DFT results

## barium palladium arsenide BaPd2As2 [No. 123], Sb_As center, 12.5% Sb
DFT-r2SCAN results
mean density of states in a window of roughly ±0.4 eV centred on EF: 0.490 states/eV per atom

## PtS [P42/mmc], (101) surface, 12.1 Å film
HSE06@PBE results
computed minimum vertical band gap: 1.665 eV
experimental value: bulk PtS (P42/mmc): band gap 0.64 eV (thermal gap)

## gallium aluminum phosphide Ga5AlP6 [No. 8], (010) slab, 11.5 Å film
HSE06@PBE results
conduction band minimum below the vacuum level: 4.08 eV

## palladium nickel germanide PdNiGe2 [No. 26], (010) slab, 6.0 Å film
DFT-PBEsol results
work function: 4.31 eV

## rocksalt nickel hydride(001) slab, 9.3 Å film
DFT-PBE results
surface energy per unit area: 1.25 J/m^2

## L10 CoPt(110) slab, 5.7 Å film
DFT-r2SCAN results
total magnetic moment per atom: 1.30 Bohr magnetons per atom

## intermetallic LaAu [No. 63], under -0.5% of biaxial strain in the (001) plane
DFT-r2SCAN results
mean density of states in a window of roughly ±0.4 eV centred on EF: 0.726 states/eV per atom

## intermetallic Co2NiCu2 [No. 71]
DFT (LDA) results
total magnetic moment per atom: 0.66 Bohr magnetons per atom

## WP2 [Cmc21]
DFT-PBE results
enthalpy of formation: -0.40 eV/atom

## tin silicide SnSi13 [No. 146], neutral V_Si center (site 1 of 5), 42-atom cell, Si-rich
DFT-r2SCAN results
remark: doubtful
ΔEf: 3.19 eV

## sodium telluride(110) slab [No. 225], 10.4 Å film
HSE06@PBE results
computed Eg: 2.80 eV

## In2SeS [R3m], sheet, 4 layers
HSE06@PBE results
remark: doubtful
conduction band minimum below the vacuum level: 4.97 eV